First-principles data

r2SCAN molecular dynamics predicts that the recoil ejection of F from the surface of initially bare α-Al2O3(0001), then modified (O replaced by 2 F: 0.7 per nm²) (kick along the outward normal to the F atom, which has 3 F-Al bonds to the surface and lies 2.33 Å below the highest atom, 1.37 nm² cell at 0 K) (remark: not checked against measurements) has an estimated outward kinetic energy of the ejected F atom after a recoil of 14.97 eV of 0.30 eV.